At the DFT (r2SCAN) level, interstitial-type H defect near the boundary of non-crystalline HfO2 on non-crystalline In2O3 (within amorphous In2O3, 6.8 Å off interface 2, attached to 1 O in charge state q = +1, to 2 In in charge state q = -1, electron chemical potential at the VBM of a-In2O3, H2 molecules as reference) (remark: one site in one model; its depth differs with its charge; not checked against measurements) shows a formation energy of the defect with charge q = -1 of 3.47 eV.

According to optB88-vdW on rev-vdW-DF2 geometries, an ordered monolayer of the aminosilane C16H34F3NSi (O-H* + R-SiMe2(NMe2) → O-SiMe2R* + HNMe2, R = 12,12,12-trifluorododecyl) on (0001) face of α-quartz (SiO2) carrying 9.7 geminal silanol groups per square nanometre (Γ = 1.95 molecules nm⁻², 2/cell) (remark: this kind of calculation missed its lab check; such changes were mostly too negative) has a Φ_coated − Φ_uncoated (step in E_vac at zero band bending) of -0.11 eV.